DFT results

| Crystal | Symmetry | Functional | Result |
|---|---|---|---|
| Cd5 Mg1 Se3 Te3 | P3m1 | PET-OMat-S (machine-learned potential) | c44 11.73 GPa; Poisson's ratio νH in the Hill approximation 0.343; polycrystalline longitudinal elastic wave velocity vl 3.332 km/s; transverse sound velocity vt of the polycrystalline aggregate 1.629 km/s; ΘD (elastic) 170.6 K |
| N3 Ta1 Ti2 | Immm | DFT-PBEsol | mass density 9.060 g/cc; mean distance to the closest neighbouring atom 2.113 Å; unit-cell edge length a 3.015 Å; unit-cell parameter b 4.270 Å; unit cell dimension c 9.073 Å; mean bond length between the Ta site and its 6 nearest neighbours 2.151 Å |